First-principles data

In4PAs2Sb (R3m), +2% biaxial strain in the (0001) plane
functional: GGA-PBEsol
energy relative to the unstrained cell: 7.574 meV/atom
mean in-plane stress, positive in tension: 2.025 GPa

Ti2Si3C5 (P3m1), +1% uniaxial strain along [0001], other dimensions held
functional: HSE
calculated smallest direct gap: 2.061 eV

rhombohedral Pd3Ag3Sn2 (R-3m, #166)
functional: GGA-PBE
density: 10.14 g/cm³
mean distance to the nearest neighbour: 2.769 Å
lattice constant a: 4.622 Å
lattice constant c: 23.38 Å
mean distance from the Ag site to its first shell of neighbours: 3.022 Å

CuAu-type CuInS2, +2% uniaxial strain along [100], other dimensions held
functional: PET-OMAD-S (machine-learned potential)
lowest optical phonon at the zone centre (negative if imaginary): 64.47 cm⁻¹

Ge4SeS7, sheet
functional: GGA-PBE
remark: doubtful
ionization energy: 6.08 eV

tetragonal Mn3Zn (I4/mmm, #139)
functional: GGA-PBE
density of states within about 0.2 eV of the Fermi level: 0.894 states/eV per atom
mean Fermi velocity: 3.021 10⁵ m/s
spin polarisation near the Fermi level: -35.77 %
largest spin moment on one atom: 2.421 μB

tetragonal TiNbCo4Al2 (P-4m2, #115), +1% biaxial strain in the (001) plane
functional: GGA-PBEsol
calculated band gap: 0.00 eV

tetragonal ordered W0.75Mo0.25O3 (I4mm, #107), at 3 GPa
functional: RPBE
remark: doubtful: the gap is so narrow that the bands may be inverted
hole mass (harmonic mean over directions): 1.638 m_e

WSO6, 2D slab
functional: PBE+U
remark: doubtful
work function: 9.18 eV

beta-Sn3N4, -4.5% uniaxial strain along [0001], other dimensions held
functional: PBE0@PBE
calculated smallest direct gap: 2.159 eV
expt.: unstrained Sn3N4 (γ, spinel, Fd-3m): band gap 1.55 eV

monoclinic InAlO3 (Cm, #8)
functional: r²SCAN
mean electron effective mass: 0.29 m_e

rhombohedral ordered Al0.2Ga0.8As (R3m, #160)
functional: MACE-MPA-0 (machine-learned potential)
volume: 23.6 Å³/atom

InGa2AlAs4 (Pm), +1.6% uniaxial strain along [010]
functional: GGA-PBEsol
longest distance from As to its first shell of neighbours: 2.621 Å
mean transverse strain: -0.404 %

monoclinic GeTi2O6 (C2, #5)
functional: GGA-PBE
mean distance from the Ti site to its 4 nearest neighbours: 1.820 Å

Cu2InScO4 (P-3m1), on the lattice of Cu2InAlO4
functional: HSEsol
calculated band gap: 2.13 eV

tetragonal CdTi4P4S (I4/mmm, #139), at 4 GPa
functional: GGA-PBE
calculated band gap: 0.00 eV

monoclinic Hf2ZrNiSi4 (Pm, #6), +1% uniaxial strain along [010]
functional: GGA-PBEsol
density of states within about 0.2 eV of the Fermi level: 0.488 states/eV per atom
energy relative to the unstrained cell: 0.682 meV/atom
uniaxial stress, positive in tension: 1.187 GPa

Ba2LaNbO6 (C2/m)
functional: GGA-PBE
shortest distance from Ba to its first shell of neighbours: 2.716 Å
longest distance from Ba to its first shell of neighbours: 2.840 Å

cubic spinel CdIn2O4
functional: HSE06@PBE
calculated band gap: 2.50 eV

trigonal LuF3 (P-3m1, #164), -2.4% uniaxial strain along [0001]
functional: PBE+D3
energy relative to the unstrained cell: 8.397 meV/atom
uniaxial stress, positive in tension: -8.251 GPa

monoclinic Ta3WC2N2 (Cm, #8)
functional: TPSS
remark: doubtful: it includes the strain energy of another functional's geometry
formation energy: -0.71 eV/atom

tetragonal Sr2ScNbO6 (P4/mmm, #123)
functional: GGA-PBEsol
formation energy: -3.19 eV/atom

rhombohedral BaB2ZrO6 (R-3, #148), +2% biaxial strain in the (0001) plane, other dimensions held
functional: optB88-vdW
remark: doubtful
hole mass (harmonic mean over directions): 2.401 m_e

TiHf2NbSi4 (Pmmm), +0.8% biaxial strain in the (100) plane
functional: GGA-PBEsol
density of states within about 0.2 eV of the Fermi level: 0.529 states/eV per atom
energy relative to the unstrained cell: 1.273 meV/atom
mean in-plane stress, positive in tension: 1.670 GPa

orthorhombic SnMoO5 (Amm2, #38), at 15 GPa
functional: GGA-PBEsol
volume: 12.9 Å³/atom

CdHgSTe (R3m), at 0.5 GPa
functional: HSE03
calculated band gap: 0.00 eV

hexagonal AgH (P6_3mc, #186)
functional: MACE-MPA-0 (machine-learned potential)
lowest optical phonon at the zone centre (negative if imaginary): 59.77 cm⁻¹

SnGe3Se4, sheet, -1.6% biaxial strain in its plane
functional: rSCAN
remark: doubtful: it relaxed to a cell whose proportions differ from the given one's by over 8%
hole mass (harmonic mean over directions): 0.264 m_e
energy relative to the unstrained cell: 3.943 meV/atom
mean in-plane stress, positive in tension: -0.843 N/m

trigonal Tl4VSnF12 (P-3m1, #164)
functional: GGA-PBE
remark: doubtful: it includes the strain energy of another functional's geometry
formation energy: -2.34 eV/atom

CuPtCrF6 (P-31c)
functional: PBE+U
lattice constant a: 5.411 Å
lattice constant c: 9.556 Å

rhombohedral Pb2CGe (R3m, #160)
functional: GGA-PBE
remark: doubtful
mean Fermi velocity: 5.508 10⁵ m/s

orthorhombic CoNiSi2 (Pmc2_1, #26), at 6 GPa
functional: GGA-PBE
lattice constant a: 3.068 Å
lattice constant b: 5.785 Å
lattice constant c: 5.221 Å
density: 6.229 g/cm³
mean distance to the nearest neighbour: 2.260 Å
shortest distance from Ni to its first shell of neighbours: 2.283 Å